the gas-phase reaction HCl + cyclo[NHSiH2NHSiH2] → NH2SiH2NHSiH2Cl (second reactant: a molecular model of a silazane ring of two Si; surface modeled: silicon nitride) was studied in CCSD(T)//ωB97X-D3(BJ) (remark: not checked against measurements; a structure keeps a stray imaginary mode), where its enthalpy of reaction at 298 K equals -130.2 kJ/mol.
Within PBE0-D3(BJ)//ωB97X-D3(BJ), the gas-phase protolysis Cu(acac)2 + HCOOH → Cu(HCOO)(acac) + Hacac (Hacac: acetylacetone (enol), acac: acetylacetonate) (remark: the same calculation in ωB97M-V missed its lab check on activation energies; the saddle lies below the separated products) is found to have an activation enthalpy at 298 K relative to the separated reactants on the doublet surface of -2.7 kJ/mol.
gaseous SiCl(OH) (name: chloro(hydroxo)silicon) was studied in ωB97X-D3(BJ), where its R_Si–Cl equals 2.106 angstrom, its R_Si–O equals 1.639 angstrom and its angle subtended at Si by Cl and O equals 101 degrees.
gaseous Co(HCOO)(CO)3 was studied in ωB97X-D3(BJ), where its dipole moment μ equals 2.67 D.
Within ωB97M-V//ωB97X-D3(BJ), the gas-phase dissociation CF3CF=CHF⁺ → CHFCFCF2 + F⁺ (parent molecule: (Z)-1,2,3,3,3-pentafluoropropene) (remark: not checked against measurements) is found to have a reaction energy for dissociation at 0 K of 12.05 eV.
polar orthorhombic (Pca21) HfO2 with Mg on 3.12% of the cation sites and compensating vacancies on 1.56% of the O sites ((001) film at 0% biaxial strain, one quasi-random Hf31MgO63 cell, uniform polarization reversal with oxygen crossing the cation planes, through Pbcm) was studied in r²SCAN+rVV10 (remark: this method missed its lab check; real films switch at far lower fields), where its intrinsic coercive field from the maximum slope of the switching path, forward equals 17.5 MV/cm and its intrinsic coercive field for backward switching, from the steepest slope of the energy path equals 17.4 MV/cm.
Within transition-state theory on CCSD(T)//PBE0-D3(BJ), the gas-phase reaction AlEt2Cl → AlHEtCl + C2H4 (remark: not checked against measurements) is found to have a log10 k_uni (s⁻¹) in the high-pressure limit at 200 °C of -3.3, a log10 k_uni (s⁻¹) in the high-pressure limit at 300 °C of -0.4 and a log10 k_uni (s⁻¹) in the high-pressure limit at 400 °C of 1.6.
Si–O bond cleavage in SiF3-OSi(OH)3 (SiO2 cluster model) by HF with acetic acid in aqueous solution (1 M pre-complexed etchant, +3 explicit H2O, associative route) was studied in LC-ωPBE-D3(BJ)/SMD//B3LYP-D4 (remark: this method missed its lab check), where its Gibbs free energy of activation ΔG‡ at 25 °C for the greatest climb from the reactants or any previously reached minimum equals 28.3 kJ/mol and its log10 of the reaction rate per bond in 1/s from the Eyring equation at 25 °C with the preassociated etchant complex at 1 M equals 7.8.
Within rev-vdW-DF2, Mo(C6H6)2* dissociation to Mo(C6H6)* + C6H6* on C6H6-precovered Mo(110) (1.1 C6H6 nm⁻²) (periodic surface cell of 1.75 square nanometres) (remark: this method missed its lab check on clean surfaces' barriers; the barrier may be too high, as the path starts above the reactants' lowest state; a lower path, on which other bonds change too, may exist; the path may rise further; only an estimate, as no saddle converged) is found to have a barrier height from the adsorbed reactant to the transition state of 1.54 eV.
Within DFT-HSE06, a vacancy of As next to a vacancy of B in cubic BAs (space group F-43m) (in its lowest form at each charge) (remark: not checked against measurements) is found to have a relaxation volume ΔV_rel of the 0 charge state of -5.4 Å3, a slope of the defect formation energy versus biaxial strain in the (001) plane (tensile positive) for charge state 0 of 74 meV/%, a minimum ∂E_form/∂ε over orientations, uniaxial tension along [110] with lateral relaxation, charge state 0 of 2 meV/% and a rate of change of the formation energy with uniaxial-stress tensile strain along [110], q = 0, highest value over orientations of 71 meV/%.
the gas-phase reaction [La(OtBu)3]2 → 2 La(OtBu)3 was studied in ωB97M(2)//PBE0-D3(BJ) (remark: not checked against measurements), where its reaction enthalpy for dissociation at 298 K equals 247.3 kJ/mol.
Within r²SCAN+rVV10, the reaction O-GaEt2* → O-GaHEt* + CH2=CH2 (β-hydride elimination; following O-H* + GaEt3 → O-GaEt2* + C2H6; the grafted Ga is bonded to one O and one OH of the surface) on hydroxylated (101) surface of α-cristobalite SiO2, 4.9 OH nm⁻², all single silanols (1.63 nm² simulation cell) is found to have a Bader charge of the reacting Ga atom at the transition state of 1.42 e and a Bader charge of the reacting H atom at the transition state of -0.31 e.
Within r²SCAN+rVV10, a surface Si atom (bonded to 3 Co and 2 Si, and to N of the adsorbate; level with the adsorbate-free surface's top heavy atom; one of 2 alike) beside intact adsorbed NO on Si-terminated bare CoSi2(111) surface (outermost trilayer Si-Co-Si) (surface concentration Γ = 0.91 nm⁻²) is found to have a minimum bond distance r_min(Si–Co) of 2.27 angstrom, a distance from Si to its farthest bonded Co neighbor of 2.43 angstrom, a minimum Si–Si bond length of 2.57 angstrom, a length of the longest silicon–silicon bond of 2.60 angstrom and a d(Si–N_ads) of 1.91 angstrom.
Within DFT-HSE06, a pair made of a H interstitial and the O self-interstitial (H_i–O_i) in m-ZrO2 (charge 0, spin 1/2, about C1 symmetry, nucleus: Zr with 8 O at 2.10 to 2.40 Å, 2.21 Å from the atom with the most spin) (remark: this charge is never the stable one; the isotropic part is numerically unsure by about 3 MHz; the isotropic part lacks core polarization) is found to have a smallest-magnitude principal value of the ⁹¹Zr hyperfine tensor of 8.96 MHz, an intermediate-magnitude principal value of the ⁹¹Zr hyperfine tensor of 9.62 MHz and a ⁹¹Zr principal hyperfine coupling constant of largest magnitude of 10.9 MHz.
the transfer of one iodine atom from adsorbed MoI2 to the Mo/N-terminated β-Mo2N(001) surface to leave adsorbed MoI was studied in harmonic transition-state theory on RPBE//rev-vdW-DF2 (remark: the program warned about an electronic state), where its log₁₀ of the forward rate constant k_f (s⁻¹) at 200 °C equals 10.1, its log₁₀ of the forward rate constant k_f (s⁻¹) at 300 °C equals 10.5 and its log₁₀ of the forward rate constant k_f (s⁻¹) at 400 °C equals 10.8.
Within DFT (LDA), a 5-layer stack of MoS2 in AbA BcB CaC AbA BaB stacking (stacking sequence read from the bottom up, capital letters denote anions) (remark: not checked against measurements) is found to have a fixed lattice constant (a = a_monolayer) of 3.120 angstrom, a Δφ (electrostatic potential in vacuum, above minus below) of -249.7 mV and an out-of-plane dipole moment per unit area P_2D (positive upward) of -2.211 pC/m.
Within LAK on r²SCAN geometries, an O atom (neighbours Ga at 1.88 Å (which has 4 O), In at 2.06 Å (5 O), In at 2.10 Å (5 O); 2.52 Å from the defect) at an O vacancy holding one H (charge -1; as H on metal; the missing O was bonded to 1 In, 1 Ga and 1 Zn; nearest metals In at 1.9 Å, Ga at 2.1 Å, Zn at 2.1 Å, Ga at 2.8 Å and Ga at 3.2 Å) in amorphous InGaZnO4 (remark: such values missed their lab check; a learned potential made the glass; it may ionize in a larger cell; metals trap two of the electrons, and in HSE06 such forms are almost never as stable as charge +1) is found to have a ¹⁷O quadrupolar coupling constant C_Q of 4.60 MHz and an EFG tensor asymmetry of 0.30.
tetragonal (P42/nmc) HfO2 with Al on 6.25% of the cation sites and compensating vacancies on 1.56% of the O sites (clamped to the polar phase's (001) plane at -2% biaxial strain, in its own lowest orientation, one quasi-random Hf30Al2O63 cell) was studied in r²SCAN+rVV10 (remark: the tetragonal cell is distorted, and is tetragonal only on average), where its effective coordination number of Al equals 4.0, its average bond distance of Al to its bonded neighbors equals 1.783 angstrom, its effective coordination number of Hf equals 6.5, its average bond distance of Hf to its bonded neighbors equals 2.119 angstrom, its effective coordination number of O equals 3.2 and its average bond distance of O to its bonded neighbors equals 2.091 angstrom.
Within r²SCAN+rVV10, Ta adatom on free-standing 1L 1H-MoSe2 with one V_Mo point defect (remark: not checked against measurements; the atom falls into the opening, which then holds it; leaving the opening costs more) is found to have a penetration barrier through the sheet from the landing site of 0.00 eV.
Within CCSD(T)//PBE0-D3(BJ), the gas-phase reaction MoCl5(SMe) → MoCl5 + SMe (remark: not checked against measurements) is found to have a ΔH_diss(298 K) of the bond of 89.0 kJ/mol.
Within HSE06 (relaxed in HSE06) + transition-state theory with r²SCAN prefactors, H interstitial in amorphous Ga2O3 (model 7 (180 atoms/cell)) (remark: a learned potential made the glass; the activation energy is too high, to judge by measurements) is found to have a lg(D / cm² s⁻¹) at 100 °C, Fermi level at E_C, with trapping at charge -1 of -22.2, a lg(D / cm² s⁻¹) at 200 °C, Fermi level at E_C, with trapping at charge -1 of -17.8, a lg(D / cm² s⁻¹) at 300 °C, Fermi level at E_C, with trapping at charge -1 of -14.9 and a lg(D / cm² s⁻¹) at 400 °C, Fermi level at E_C, with trapping at charge -1 of -12.8.
Within a collision-limit estimate on r²SCAN-D4//PBE0-D3(BJ), the gas-phase reaction GeMe3(vinyl) → GeMe3 + vinyl (remark: not checked against measurements) is found to have an upper bound on log10(k∞/s⁻¹) at 200 °C of -18.5, an upper bound on log10(k∞/s⁻¹) at 300 °C of -12.0 and an upper bound on log10(k∞/s⁻¹) at 400 °C of -7.4.
the reaction cyclo[CCCHCHCHCH]* → CHCHCHCCCH* on Si-terminated hexagonal MoSi2(10-11) was studied in RPBE//rev-vdW-DF2 (remark: not checked against measurements), where its reaction energy E_rxn, non-interacting separate adsorbates equals 0.75 eV.
Within DFT-r2SCAN, a Sb atom occupying a Ru lattice site (SbRu) in cubic RuAl (space group Pm-3m) (remark: not checked against measurements; may not be converged with the cell's size) is found to have a defect formation energy relative to the lowest-energy Sb site at the Ru-rich limit where a native defect becomes spontaneous of 2.35 eV, a defect formation energy relative to the lowest-energy Sb site at the Al-rich limit where a native defect becomes spontaneous of 0.45 eV and a ΔE_f relative to the most stable Sb site (midpoint chemical potentials) of 1.40 eV.